| Compound | System | Theory | Remark | Result |
|---|---|---|---|---|
| low-density a-InGaZnO4 (ρ = 4.75 g/cm³) | O atom (bonded to 2 Ga and 1 Zn; 2.72 Å from the defect) at interstitial H (charge -1; as H on metal; nearest metals Ga at 1.6 Å, Ga at 3.3 Å, Zn at 3.5 Å, Zn at 3.5 Å and Ga at 3.6 Å) | LAK on r2SCAN geometries | such values missed their lab check; a learned potential made the glass; usually not the lowest form at this charge; includes a lasting rearrangement of the glass | quadrupole coupling C_Q of ¹⁷O 5.25 MHz |
| a-InGaZnO (In:Ga:Zn = 2:1:1) | O atom (bonded to 4 In; 3.78 Å from the defect) at an O vacancy (charge +2; the missing O was bonded to 1 In and 2 Ga; nearest metals Ga at 2.3 Å, In at 2.5 Å, Ga at 2.6 Å, In at 3.1 Å and In at 3.6 Å) | LAK on r2SCAN geometries | such values missed their lab check; a learned potential made the glass | quadrupole coupling C_Q of ¹⁷O 2.50 MHz |
| a-InGaZnO (In:Ga:Zn = 1:1:2) | O atom (bonded to 1 In, 1 Ga and 2 Zn; 3.24 Å from the defect) at interstitial H (charge +1; as a hydroxyl; nearest metals Zn at 2.5 Å, Zn at 2.6 Å, In at 2.7 Å, In at 2.8 Å and Ga at 2.9 Å) | LAK on r2SCAN geometries | such values missed their lab check; a learned potential made the glass; includes a lasting rearrangement of the glass | quadrupole coupling C_Q of ¹⁷O 2.51 MHz |
| a-InGaZnO (In:Ga:Zn = 1:1:4) | O atom (bonded to 1 In and 2 Ga; 2.89 Å from the defect) at an O vacancy (charge 0; the missing O was bonded to 1 In, 1 Ga and 1 Zn; nearest metals Ga at 1.4 Å, In at 1.8 Å, Zn at 2.5 Å, In at 3.5 Å and In at 3.5 Å) | r2SCAN meta-GGA | such values missed their lab check; a learned potential made the glass | quadrupole coupling C_Q of ¹⁷O 4.02 MHz; field-gradient asymmetry η 0.70 |
| amorphous Ga-Zn oxide (Ga:Zn = 5:1) | O atom (bonded to 3 Ga; to 2 Ga without the defect; 3.59 Å from the defect) at an O vacancy holding one H (charge -1; as H on metal; the missing O was bonded to 3 Ga; nearest metals Ga at 1.6 Å, Ga at 1.8 Å, Ga at 2.1 Å, Ga at 3.4 Å and Ga at 3.4 Å) | LAK on r2SCAN geometries | such values missed their lab check; a learned potential made the glass; metals trap two of the electrons, and in HSE06 such forms are almost never as stable as charge +1 | quadrupole coupling C_Q of ¹⁷O 4.87 MHz |
| a-InGaZnO (In:Ga:Zn = 10:1:1) | O atom (bonded to 4 In; 3.49 Å from the defect) at an O vacancy (charge 0; the missing O was bonded to 3 In; nearest metals In at 1.5 Å, In at 1.9 Å, In at 2.6 Å, In at 3.0 Å and In at 3.5 Å) | r2SCAN meta-GGA | such values missed their lab check; a learned potential made the glass | quadrupole coupling C_Q of ¹⁷O 2.33 MHz; field-gradient asymmetry η 0.62 |
| a-InGaZnO (In:Ga:Zn = 2:3:1) | O atom (bonded to 3 Ga at 1.84 to 1.89 Å), sample 1, generated by quenching, no defect introduced | r2SCAN meta-GGA | such values missed their lab check; a learned potential made the glass | quadrupole coupling C_Q of ¹⁷O 5.43 MHz; field-gradient asymmetry η 0.15 |
| a-InGaZnO (In:Ga:Zn = 4:2:3) | O atom (bonded to 1 In and 3 Zn; 3.00 Å from the defect) at interstitial H (charge -1; as H on metal; nearest metals In at 1.8 Å, Zn at 1.8 Å, Ga at 2.8 Å, In at 2.9 Å and Zn at 3.0 Å) | LAK on r2SCAN geometries | such values missed their lab check; a learned potential made the glass; usually not the lowest form at this charge | quadrupole coupling C_Q of ¹⁷O -1.99 MHz |
| In2O3 (amorphous) | O atom (bonded to 4 In at 2.12 to 2.25 Å), sample 1, generated by quenching, no defect introduced | LAK on r2SCAN geometries | such values missed their lab check; a learned potential made the glass | quadrupole coupling C_Q of ¹⁷O -2.33 MHz |